Calculated properties

Compound  System  Theory  Remark  Ga 2p3/2 chemical shift referenced to the substrate's own Ga 2p3/2 line [eV]  Initial-state contribution to the Ga 2p3/2 core-level shift relative to the substrate peak [eV]  Final-state contribution to the Ga 2p3/2 core-level shift relative to the substrate peak [eV]
amorphous InGaZnO4 with 6.9 OH per nm²  surface Ga atom (bonded to 4 O, and to N of the adsorbate; 1.0 Å below the adsorbate-free surface's top heavy atom; one of 2 alike) beside intact adsorbed In(NMe2)3, coverage 0.86 per nm²  r2SCAN ΔSCF on r2SCAN+rVV10 geometries  its lab check passed, but had no case like this; one small patch, and a learned potential made the glass; the surface is metastable, as it has a lower form  0.26  0.03  0.23